Computed values

When As(S) (site 1 of 2) in Ga₂SeS [R3m] (sublattice concentration 1/8) is calculated with MACE-MPA-0+D3(BJ) (machine-learned potential), the substitution energy is 1.65 eV.